Simulation summary

## cubic RhAl in Pm-3m, one N atom captured by the Al monovacancy, N next to 4 Al and 1 Rh, one Rh atom moved from its own site to a site of Al
DFT-r2SCAN results
remark: not checked against measurements
binding energy Eb between the vacancy and the N interstitial (zero-point vibrations omitted, positive if binding is favourable): 0.14 eV
interstitial N–vacancy binding energy including zero-point energy (positive = attractive): 0.14 eV

## reaction SiH2SiH2* → 2 SiH2* on Mo/Si-terminated tetragonal MoSi2(110)
harmonic transition-state theory on optB88-vdW//rev-vdW-DF2 results
remark: the same calculation in rev-vdW-DF2 missed its lab check on barriers
base-10 logarithm of the forward reaction rate constant in s⁻¹ at 200 °C: 8.2
base-10 logarithm of the forward reaction rate constant in s⁻¹ at 300 °C: 9.1
base-10 logarithm of the forward reaction rate constant in s⁻¹ at 400 °C: 9.7
log10 kb (s⁻¹ per site, unit coverages) at 300 °C: 6.9

## monoclinic InGaZnO4 in P2/m, O self-interstitial neighboring Si substituting for Ga, with its cations ordered, in its lowest form at each charge
DFT-HSE06 results
remark: not checked against measurements
change in defect formation energy at -1.5% volumetric strain under hydrostatic deformation, charge state +1, Fermi level at the VBM: 92 meV
change in defect formation energy at +1.5% volumetric strain under hydrostatic deformation, charge state +1, Fermi level at the VBM: -85 meV
change in defect formation energy at -2% biaxial strain in the (001) plane for charge state +1, with the Fermi level at the VBM: -162 meV
change in defect formation energy at +2% biaxial strain in the (001) plane for charge state +1, with the Fermi level at the VBM: 120 meV
strain-induced shift in formation energy for charge state q = +1 with EF at the valence band maximum, uniaxial stress along [100], ε = -1%: 18 meV
strain-induced shift in formation energy for charge state q = +1 with EF at the valence band maximum, uniaxial stress along [100], ε = +1%: -20 meV

## cyclo[CH2CH2CH2CH2CH2CH2]* on Ru(10-11)
rev-vdW-DF2 results
adsorbate C–C bond length: 1.53 Å